formula & space group & system & theory & remark & result \\
\hline
ZrIrPtZn & I$\bar{4}$m2 & - & PET-OMAD-S (machine-learned potential) & without LO-TO splitting & ω$_{max}$(Γ) 224 cm-1 \\
EuAgSeF & P4/nmm & (100) slab, 10.2-Å-thick slab & DFT-PBEsol & - & surface energy per unit area 0.76 J/m² \\
Ba$_2$V$_3$O$_9$ & P2$_1$ & Br atom occupying a vanadium lattice site (Br$_{V}$) (site 2 of 3), 1/6 substitution & PBEsol+DMFT & - & largest lasting magnetic moment of any d shell in the paramagnetic regime 0.994 μ_B; largest instantaneous d-shell magnetic moment 1.598 μ_B \\
LiRhS$_2$ & P$\bar{3}$m1 & - & rev-vdW-DF2 & - & bulk modulus 75 GPa \\
PdCuAg$_3$Au$_3$ & C2 & - & DFT-r2SCAN & - & D$_{calc}$ 13.73 g/cc; average nearest-neighbor distance ⟨d$_{NN}$⟩ 2.792 angstrom; mean bond length at the Au site for 12-fold coordination 2.869 angstrom; mean bond length at the Ag site for 12-fold coordination 2.868 angstrom \\
CaSc$_2$SiN$_4$ & Cmcm & O atom occupying a N lattice site (O$_{N}$) (next to 1 Si), 1/16 substitution & DFT-r2SCAN & - & a-axis length 3.125 angstrom; unit-cell edge length b 11.02 angstrom; lattice parameter c 10.97 angstrom; average distance from the dopant site to its nearest neighbor 1.681 angstrom; change in cell volume per atom -0.033 % \\
CaPdSnGe & Cmc2$_1$ & - & PET-MAD-S 1.6 (machine-learned potential) & - & bulk modulus 66 GPa \\
Y$_2$SnTe$_4$ & P$\bar{1}$ & Bi atom occupying a Sn lattice site (Bi$_{Sn}$), 1/5 substitution & DFT-r2SCAN & - & a-axis length 4.391 angstrom; unit-cell edge length b 7.631 angstrom; lattice parameter c 8.569 angstrom; average of the 6 shortest interatomic distances from the doping site 3.195 angstrom; change in cell volume per atom -0.519 % \\
GdCu$_2$O$_4$ & I4$_1$/a & neutral vacant Gd site (Va$_{Gd}$), calculated in a cell of 28 atoms & PBEsol+DMFT & - & largest lasting magnetic moment of any d shell in the paramagnetic regime 0.151 μ_B; largest instantaneous d-shell magnetic moment 0.840 μ_B \\
CaAg$_2$O$_4$ & I4$_1$/a & Cu atom occupying an Ag lattice site (Cu$_{Ag}$), 1/8 substitution & SCAN+rVV10 & doubtful: it includes the strain energy of another functional's geometry & ΔE$_{sub}$ -1.17 eV \\
TaMo & P4mm & neutral vacant Mo site (Va$_{Mo}$) (next to 9 Mo and 5 Ta), calculated in a cell of 24 atoms & r2SCAN+SOC & - & density of electronic states g(E) within roughly 0.4 eV on either side of the Fermi level 0.849 states/eV per atom \\
CsK3Mg2Pb2 & Pm & Na substituting for Mg, 1 in 8 & PET-OMAD-S+D3(BJ) (machine-learned potential) & - & ΔE$_{sub}$ 0.33 eV \\
NaAlF$_4$ & Cmcm & (110) slab, 10.6-Å-thick slab & PET-MAD-S 1.6 (machine-learned potential) & - & surface energy per unit area 0.69 J/m² \\
NbCoP & Pnma & (100) slab, 12.1-Å-thick slab & DFT-PBEsol & - & surface energy per unit area 3.03 J/m² \\
WRh$_6$Sn & P4/mmm & neutral vacant W site (Va$_{W}$), 32-atom simulation cell, with respect to the elemental phases & rev-vdW-DF2 & doubtful: it includes the strain energy of another functional's geometry & defect formation enthalpy ΔH$_f$ 3.89 eV \\
Ba$_2$UCoS$_6$ & Fm$\bar{3}$m & - & DFT-PBEsol & - & density of electronic states g(E) within roughly 0.4 eV on either side of the Fermi level 0.629 states/eV per atom; near-E$_F$ spin polarization 53.99 %; largest on-site spin moment 0.566 μ_B \\